Simulation summary

We ran DFT-PBEsol on Li₂BaP₂ (space group I4/mmm) and found that its average volume per atom is 19.3 A^3/atom. When Sr₂PtSe (space group P4/mmm) is calculated with PBEsol on HSE06 bands with spin–orbit coupling (remark: doubtful), the directionally averaged electron mobility at room temperature is 162.8 cm²/Vs, the in-plane (basal) electron mobility at room temperature is 199.5 cm²/Vs and the 300 K electron mobility along the crystallographic c-axis is 89.47 cm²/Vs. We ran DFT-PBEsol on Ti₆Al₃C₂N (space group Cm) (-2.4% (010) biaxial strain) and found that its average DOS within approximately ±0.4 eV of the Fermi level is 0.432 states/eV per atom, its strain-induced change in total energy is 16.78 meV/atom and its mean in-plane stress σ_∥ (positive = tensile) is -8.770 GPa. We ran DFT-PBEsol on CaZrF₆ (space group C2/m) (fixed CaTiF₆ cell) and found that its calculated direct gap E_g,dir is 7.153 eV. When BaCu2 (space group Fd-3m) is calculated with DFT-PBEsol, the average DOS within approximately ±0.2 eV of the Fermi level is 0.368 states/eV per atom, the G_H is 17.47 GPa, the Young's modulus E in the Hill approximation is 47.25 GPa, the elastic stiffness c11 is 78.25 GPa, the elastic stiffness c12 is 40.89 GPa and the elastic stiffness c44 is 16.71 GPa. When Ti2TaVC4 (space group R-3m) is calculated with MACE-MPA-0 (machine-learned potential), the average volume per atom is 10.1 A^3/atom. We ran DFT-r2SCAN on PdSi (space group Pm3̄m) (remark: without LO-TO splitting) and found that its maximum zone-center phonon frequency (no LO-TO splitting) is 146 cm^-1. When V₃Ag (space group Cmmm) is calculated with DFT-PBEsol, the average volume per atom is 13.9 A^3/atom.